DFT results

Within r²SCAN, an unsupported 1.61-nm-thick nanosheet with (10-10) faces, made of tantalum disilicide in P6_222, no. 180 (23 atomic layers, symmetric Si termination, as-cut d_12 = 0.66 Å to the subsurface Si layer, T = 300 K, I ∥ [1-210], atomic-sphere projection) is found to have a G_layer/G_total (ballistic, layer 19 from the top, Si) of 1.3 %, a G_layer/G_total (ballistic, layer 20 from the top, Si) of 1.0 %, a G_layer/G_total (ballistic, layer 21 from the top, Ta) of 15.1 %, a G_layer/G_total (ballistic, layer 22 from the top, Si) of 1.2 % and a G_layer/G_total (ballistic, layer 23 from the top, Si) of 5.7 %.
Within r²SCAN, a freestanding [100]-oriented nanowire, 1.02 nm in diameter, of triniobium aluminide in Pm-3n, no. 223 (24-atom Al6Nb18 repeat unit, axial transport at 300 K, atomic-sphere projection) (remark: magnetic here, unlike the bulk, perhaps spuriously) is found to have a ballistic conductance projected onto the under-coordinated atoms, normalised to the total of 87.0 %.
Within r²SCAN, an unsupported 2.29-nm-thick nanosheet with (110) faces, made of platinum dialuminide in Fm-3m, no. 225 (11 atomic layers thick, [1-10] transport at 300 K, states projected onto atom-centered spheres) is found to have a ballistic conductance projected onto layer 1 from the top (Al + Pt), normalized to the total of 8.9 %, a ballistic conductance projected onto layer 2 from the top (Al + Pt), normalized to the total of 8.9 %, a ballistic conductance projected onto layer 3 from the top (Al + Pt), normalized to the total of 8.7 %, a ballistic conductance projected onto layer 4 from the top (Al + Pt), normalized to the total of 9.2 %, a ballistic conductance projected onto layer 5 from the top (Al + Pt), normalized to the total of 9.6 % and a ballistic conductance projected onto layer 6 from the top (Al + Pt), normalized to the total of 9.6 %.
Within r²SCAN, an unsupported 1.17-nm-thick nanosheet with (101) faces, made of ditantalum silicide in I4/mcm, no. 140 (18 atomic layers thick, Ta surface and Si subsurface layers 0.34 Å apart on each side before relaxation, [1-1-1] transport at 300 K, resolved by projection onto atom-centered spheres) is found to have a G_layer/G_total (ballistic, layer 7 from the top, Ta) of 6.9 %, a G_layer/G_total (ballistic, layer 8 from the top, Si) of 0.2 %, a G_layer/G_total (ballistic, layer 9 from the top, Ta) of 6.8 %, a G_layer/G_total (ballistic, layer 10 from the top, Ta) of 6.7 %, a G_layer/G_total (ballistic, layer 11 from the top, Si) of 0.2 % and a G_layer/G_total (ballistic, layer 12 from the top, Ta) of 6.8 %.
Within r²SCAN, an unsupported 0.84-nm-thick nanosheet with (110) faces, made of zirconium disilicide in Cmcm, no. 63 (14 atomic layers, symmetric Si termination, as-cut d_12 = 0.37 Å to the subsurface Si layer, T = 300 K, I ∥ [001], atomic-sphere projection) is found to have a G_layer/G_total (ballistic, layer 1 from the top, Si) of 7.9 %, a G_layer/G_total (ballistic, layer 2 from the top, Si) of 5.7 %, a G_layer/G_total (ballistic, layer 3 from the top, Si) of 8.0 %, a G_layer/G_total (ballistic, layer 4 from the top, Zr) of 11.2 %, a G_layer/G_total (ballistic, layer 5 from the top, Zr) of 11.4 % and a G_layer/G_total (ballistic, layer 6 from the top, Si) of 4.0 %.